Computed values

reaction NH3* → NH2* + H* on Ru(0001) precovered with 1.9 chd per nm², 1.59 nm² cell, chd: 1,3-cyclohexadiene by r2SCAN+rVV10//rev-vdW-DF2 (remark: the same calculation in rev-vdW-DF2 missed its lab check on clean surfaces' barriers) => activation barrier from the adsorbed reactant 1.29 eV, reverse activation barrier from the separately adsorbed products 1.61 eV
the reaction cyclo[CH(SiCl3)CHCHCHCH]* → cyclo[CH(SiCl2)CHCHCHCH]* + Cl* on Si-terminated TaSi2(10-12) by RPBE//rev-vdW-DF2 => activation barrier from the adsorbed reactant 1.72 eV, energy of the transition state relative to the gas-phase reactant 1.79 eV
surface reaction SiH3SiH_ads → SiH3_ads + SiH_ads on tetragonal WSi2(112), Si termination by rev-vdW-DF2 (remark: this method missed its lab check) => activation barrier from the adsorbed reactant 0.63 eV
dissociation of adsorbed CH3N(CH3)CH2C(CH3)(O)O into adsorbed CH3N(CH3)CHC(CH3)(O)O and H on Cu(111) by rev-vdW-DF2 (remark: this method missed its lab check) => activation barrier from the adsorbed reactant 0.95 eV
dissociation of adsorbed SiH2Cl into adsorbed SiHCl and adsorbed H on the Si-terminated (021) surface of C49-TiSi2 (indexed with a < c < b) by RPBE//rev-vdW-DF2 (remark: the barrier may be too low, as DFT didn't follow the whole path) => activation barrier from the adsorbed reactant 0.59 eV
the reaction SiH3CH3* → CH3* + SiH3* on Si-terminated ZrSi2(021) (axes c < a < b) by optB88-vdW//rev-vdW-DF2 (remark: the same calculation in rev-vdW-DF2 missed its lab check) => activation barrier from the adsorbed reactant 1.11 eV, energy of the transition state relative to the gas-phase reactant 0.61 eV
bond-breaking step that turns adsorbed N(CH3)3 into adsorbed CH3N(CH2)CH3 plus hydrogen adatom on Al/Sc-terminated Al3Sc(111) by rev-vdW-DF2 (remark: this method missed its lab check) => activation barrier from the adsorbed reactant 1.23 eV, energy of the transition state relative to the gas-phase reactant 0.21 eV
on Mo(321), the step BHOC(CH3)(CHC(CH3)(O))(a) → acac(a) + BH(a), acac: acetylacetonate by optB88-vdW//rev-vdW-DF2 (remark: the same calculation in rev-vdW-DF2 missed its lab check) => activation barrier from the adsorbed reactant 0.37 eV
the reaction Mo((CH3)3CNH)((CH3)3CN)(NH2)* → Mo((CH3)3CN)2(NH2)* + H* on Mo/N-terminated β-Mo2N(001) by RPBE//rev-vdW-DF2 (remark: the program warned about an electronic state; the barrier may be too low, as DFT didn't follow the whole path) => activation barrier from the adsorbed reactant 0.71 eV
elementary step Si2Cl6_ad → 2 SiCl3_ad on Si-terminated CoSi2(111) by rev-vdW-DF2 (remark: this method missed its lab check; only an estimate, as no saddle converged) => activation barrier from the adsorbed reactant 1.58 eV, energy of the transition state relative to the gas-phase reactant 1.09 eV
dissociation of adsorbed CCHCHC(O)CHC into adsorbed CCHCHCCHC and O on Rh(111) by rev-vdW-DF2 (remark: this method missed its lab check) => activation barrier from the adsorbed reactant 0.88 eV
Al(CH3)ClF* → Al(CH3)Cl* + F* on the Al-terminated Al3Ta(110) surface by optB88-vdW//rev-vdW-DF2 (remark: the same calculation in rev-vdW-DF2 missed its lab check; the top lies below the separated reactants or products) => activation barrier from the adsorbed reactant 0.61 eV, energy of the transition state relative to the gas-phase reactant -1.44 eV
the reaction Cu(dmap)2* → Cu(dmap)* + dmap* on Al-terminated θ-CuAl2(001) precovered with 5.5 CH3 per nm², 1.83 nm² cell, dmap: 1-dimethylamino-2-propoxide by r2SCAN+rVV10//rev-vdW-DF2 (remark: the same calculation in rev-vdW-DF2 missed its lab check on clean surfaces' barriers; the surface itself rearranges; the layer rearranges into a higher form than its reference, and a lower one may exist) => activation barrier from the adsorbed reactant 0.24 eV, energy of the transition state relative to the gas-phase reactant -3.56 eV
RuH(PF3)* ⟶ Ru(PF3)* + H* dissociation on the mixed Ru/Si-terminated (110) facet of RuSi (CsCl type) by rev-vdW-DF2 (remark: this method missed its lab check) => activation barrier from the adsorbed reactant 0.61 eV
SiH3SiH* → SiH3* + SiH* on the Si-terminated TiSi(210) surface (b < c < a) by rev-vdW-DF2 (remark: this method missed its lab check) => activation barrier from the adsorbed reactant 0.35 eV
reaction AlH3(N(CH3)3)* → AlH2(N(CH3)3)* + H* on Al/Ni-terminated NiAl(110) precovered with 8.5 CO per nm², in-plane cell area 0.94 nm² by r2SCAN+rVV10//rev-vdW-DF2 (remark: the same calculation in rev-vdW-DF2 missed its lab check on clean surfaces' barriers; the saddle has no imaginary mode on a rigid slab; the layer rearranges into a higher form than its reference, and a lower one may exist) => activation barrier from the adsorbed reactant 0.28 eV, energy of the transition state relative to the gas-phase reactant -0.79 eV, energy of the transition state less that on the clean surface, both relative to the gas 1.47 eV
reaction Al(CH3)2(Cp)* → Al(CH3)(Cp)* + CH3* on Al/Ir-terminated IrAl(110) by optB88-vdW//rev-vdW-DF2 (remark: the same calculation in rev-vdW-DF2 missed its lab check; close to its periodic image, so may depend on the cell's size) => activation barrier from the adsorbed reactant 0.38 eV, energy of the transition state relative to the gas-phase reactant -2.37 eV
surface reaction CCHCHCHCC_ads → CCHCHCHC_ads + C_ads over Ir(111) by optB88-vdW//rev-vdW-DF2 (remark: the same calculation in rev-vdW-DF2 missed its lab check) => activation barrier from the adsorbed reactant 1.00 eV
the reaction Ta(N(CH3)2)3(NH3)* → Ta(N(CH3)2)3(NH2)* + H* on N-terminated ε-TaN(10-11) by r2SCAN+rVV10//rev-vdW-DF2 (remark: the same calculation in rev-vdW-DF2 missed its lab check) => activation barrier from the adsorbed reactant 0.44 eV
H transfer from adsorbed CHOH to the Ni/Si-terminated NiSi(010) surface (unit cell with b < a < c) to give COH* and H* by RPBE//rev-vdW-DF2 => activation barrier from the adsorbed reactant 0.91 eV
elementary step CH3NH2* → CH3* + NH2* on Si-terminated RhSi(011) in the MnP structure (b < a < c setting) by RPBE//rev-vdW-DF2 => activation barrier from the adsorbed reactant 1.90 eV, energy of the transition state relative to the gas-phase reactant 1.08 eV
the reaction Co(iPr-amd)2* → Co(iPr-amd)* + iPr-amd* on Co/Si-terminated CoSi(100), iPr-amd: N,N'-diisopropylacetamidinate by rev-vdW-DF2 (remark: this method missed its lab check; close to its periodic image, so may depend on the cell's size; the barrier may be far too high, as the path may not begin at the reactant's lowest pose; only an estimate, as no saddle converged) => activation barrier from the adsorbed reactant 1.44 eV
the reaction SiIOC(CH3)(CHC(CH3)(O))* → SiOC(CH3)(CHC(CH3)(O))* + I* on Si-terminated PtSi(011) (axes b < a < c) by rev-vdW-DF2 (remark: this method missed its lab check) => activation barrier from the adsorbed reactant 0.30 eV
bond-breaking step that turns adsorbed COOH into adsorbed CO2 plus hydrogen adatom on Al/Rh-terminated RhAl(110) by rev-vdW-DF2 (remark: this method missed its lab check) => activation barrier from the adsorbed reactant 1.08 eV
SiBr2Cl2* → SiBrCl2* + Br* on the Si-terminated (10-11) surface of hexagonal MoSi2 by r2SCAN+rVV10//rev-vdW-DF2 (remark: the same calculation in rev-vdW-DF2 missed its lab check; the surface itself rearranges) => activation barrier from the adsorbed reactant 0.74 eV, energy of the transition state relative to the gas-phase reactant 0.23 eV
the reaction CHCHCHCHCHC* → CHCHCHC* + C2H2* on Al-terminated γ-TiAl(110) by r2SCAN+rVV10//rev-vdW-DF2 (remark: the same calculation in rev-vdW-DF2 missed its lab check; the slab's lower magnetic state isn't used) => activation barrier from the adsorbed reactant 0.96 eV
the reaction SiH* → H* + Si* on Sc/Si-terminated ScSi(010) (axes c < a < b) by rev-vdW-DF2 (remark: this method missed its lab check; the program warned about an electronic state) => activation barrier from the adsorbed reactant 0.40 eV
reaction Ti(N(CH3)2)Cl* → Ti(N(CH3)2)* + Cl* on Al-terminated Al3Ti(110) by rev-vdW-DF2 (remark: this method missed its lab check; the program warned about an electronic state; the top lies below the separated reactants or products) => activation barrier from the adsorbed reactant 0.92 eV
dissociation of adsorbed CH3CH2CHC into adsorbed CH3CHCHC and H on Co(0001) by optB88-vdW//rev-vdW-DF2 (remark: the same calculation in rev-vdW-DF2 missed its lab check) => activation barrier from the adsorbed reactant 0.88 eV
elementary step C2H4_ad → 2 CH2_ad on Al-terminated RuAl(100) by optB88-vdW//rev-vdW-DF2 (remark: the same calculation in rev-vdW-DF2 missed its lab check) => activation barrier from the adsorbed reactant 2.13 eV, energy of the transition state relative to the gas-phase reactant 1.11 eV
SiClF3* → SiF3* + Cl* on the Si-terminated NiSi2(111) surface by rev-vdW-DF2 (remark: this method missed its lab check) => activation barrier from the adsorbed reactant 0.71 eV, energy of the transition state relative to the gas-phase reactant 0.45 eV
the reaction Al(acac)* → Al* + acac* on Ni(111), acac: acetylacetonate by RPBE//rev-vdW-DF2 => activation barrier from the adsorbed reactant 2.91 eV